Calculated properties

revTPSS gives NbRhCu [No. 107] a mean density of states in a window of roughly ±0.2 eV centred on E_F of 0.950 states/eV per atom and a Fermi velocity averaged over the Fermi surface of 2.145 10⁵ m/s. PBEsol predicts that FeSi2 [P4/mmm] (+2% uniaxial strain along [001]) has a mean density of states in a window of roughly ±0.2 eV centred on E_F of 0.405 states/eV per atom, a Fermi velocity averaged over the Fermi surface of 2.584 10⁵ m/s, a strain energy E_s of 6.216 meV atom⁻¹ and a tension-positive uniaxial stress of 8.137 GPa. GAM gives Pd₆InSn [No. 225] a mean density of states in a window of roughly ±0.2 eV centred on E_F of 0.627 states/eV per atom. PBEsol predicts that CsF₂ [No. 139] has a mean density of states in a window of roughly ±0.2 eV centred on E_F of 0.462 states/eV per atom and a Fermi velocity averaged over the Fermi surface of 4.954 10⁵ m/s.